- ordered Sn<sub>0.25</sub>Si<sub>0.25</sub>Ge<sub>0.5</sub> in I-42d, tetragonal, ε<sub>biax</sub> = -3% in the (001) plane: GFN1-xTB (tight binding) E(ε) − E(0) 14.80 meV atom⁻¹, mean in-plane normal stress in the tension-positive convention -3.217 GPa
- ordered SnS<sub>1.75</sub>Se<sub>0.25</sub> in R3m, rhombohedral, uniaxial [1-100] strain of +1.5%: GGA-PBE E(ε) − E(0) 0.987 meV atom⁻¹, tension-positive uniaxial stress 0.888 GPa
- β-quartz silica, uniaxial [1-100] strain of +3%: non-SCC DFTB (tight binding) E(ε) − E(0) 4.572 meV atom⁻¹, tension-positive uniaxial stress 3.862 GPa
- PbSrTi<sub>2</sub>O<sub>6</sub> in P4mm, tetragonal, uniaxial [110] strain of +3%: PET-OMat-S (machine-learned potential) E(ε) − E(0) 6.810 meV atom⁻¹, tension-positive uniaxial stress 6.052 GPa
- Ti<sub>2</sub>TaVC<sub>4</sub> in C2/m, monoclinic, ε<sub>biax</sub> = -3% in the (001) plane: GFN1-xTB (tight binding) E(ε) − E(0) 34.06 meV atom⁻¹, mean in-plane normal stress in the tension-positive convention -22.61 GPa
- MnCo7 in P4/mmm, -1.2% biaxial strain in the (001) plane: GGA-PBEsol (remark: doubtful) E(ε) − E(0) 3.440 meV atom⁻¹
- 1T-HfS2 in P-3m1, +1% biaxial strain in the (0001) plane: PET-OMat-S+D3(BJ) (machine-learned potential) E(ε) − E(0) 2.184 meV atom⁻¹, mean in-plane normal stress in the tension-positive convention 1.629 GPa
- CuZn<sub>2</sub>GaSe<sub>4</sub> in R3m, rhombohedral, ε<sub>biax</sub> = +1% in the (0001) plane: MACE-MPA-0 (machine-learned potential) E(ε) − E(0) 1.469 meV atom⁻¹, mean in-plane normal stress in the tension-positive convention 0.977 GPa
- Pb<sub>2</sub>Bi<sub>2</sub>Se<sub>5</sub> in P-3m1, trigonal, ε<sub>biax</sub> = -1% in the (0001) plane: GFN1-xTB (tight binding) E(ε) − E(0) 1.373 meV atom⁻¹, mean in-plane normal stress in the tension-positive convention -0.832 GPa
- ZrPtSe<sub>4</sub> in P2/m, monoclinic, under uniaxial strain of +3% in the [100] direction, other dimensions fixed: DFT-LDA E(ε) − E(0) 2.459 meV atom⁻¹, tension-positive uniaxial stress 1.111 GPa
- h-scandium nitride, uniaxial [0001] strain of -3%: r²SCAN (remark: doubtful: it includes the strain energy of another functional's geometry) E(ε) − E(0) 22.41 meV atom⁻¹
- MoSSe, sheet, +1% biaxial strain in its plane: SevenNet-0 (machine-learned potential) E(ε) − E(0) 2.673 meV atom⁻¹, avg. in-plane σ<sub>2D</sub> (tension > 0) 1.365 N/m
- Ti2C in Fd-3m, -3% biaxial strain in the (001) plane, other dimensions held: GFN1-xTB (tight binding) E(ε) − E(0) 34.65 meV atom⁻¹, mean in-plane normal stress in the tension-positive convention -16.07 GPa
- silicon-XII, uniaxial [0001] strain of +1%: SCC-DFTB (tight binding) E(ε) − E(0) 0.694 meV atom⁻¹, tension-positive uniaxial stress 1.193 GPa
- B2 TiCo in Pm-3m, -2.25% uniaxial strain along [111], other dimensions held: PET-OMat-S (machine-learned potential) E(ε) − E(0) 5.346 meV atom⁻¹, tension-positive uniaxial stress -5.798 GPa
- anti-CdCl2-type cesium oxide in R-3m, rhombohedral, ε<sub>biax</sub> = -1.2% in the (0001) plane: GGA-PBE E(ε) − E(0) 0.871 meV atom⁻¹, mean in-plane normal stress in the tension-positive convention -0.315 GPa